DFT results

Hf₂Nb₂C₃ (space group P-1) by DFT-HSE06 → density of electronic states g(E) within roughly 0.4 eV on either side of the Fermi level 0.254 states/eV per atom
SnC₂N₂S₂ (space group P-1), chlorine-on-sulfur substitution (site 1 of 2), site fraction 1/8 by r2SCAN+rVV10 → a-axis lattice constant 4.843 Å, b 5.711 Å, c-axis lattice parameter 10.23 Å, average nearest-neighbor distance at the doped site 2.066 Å, relative change in volume per atom 0.819 %
W2MoN3 (space group P1) by DFT-r2SCAN → a-axis lattice constant 4.941 Å, b 4.941 Å, c-axis lattice parameter 6.432 Å
CuGa₅Te₈ (space group C2), antimony-on-tellurium substitution (site 1 of 4), site fraction 1/24 by DFT-r2SCAN (remark: doubtful) → energy of substitution 0.83 eV
RuCo8S8 (space group I4/mmm), Te substituting for S (4-fold site), 1 in 16 by mBEEF → density of electronic states g(E) within roughly 0.4 eV on either side of the Fermi level 0.482 states/eV per atom
ScNi₂Pt₃ (space group Cmmm) by DFT-PBEsol → volume 15.1 A^3/atom
CsCO₃ (space group R-3c), neutral missing oxygen atom, 40 atoms per supercell by DFT (LDA) (remark: doubtful: the moment doesn't fit the electron count, so bands are partly filled on this k-mesh) → net spin magnetization integrated over the cell 5.383 μ_B, maximum local spin moment 0.339 μ_B
Zr3Pt2PdZn3 (space group P-62m), (10-10) surface, 6.2 Å film by DFT-PBEsol → surface energy per unit area 2.19 J m⁻²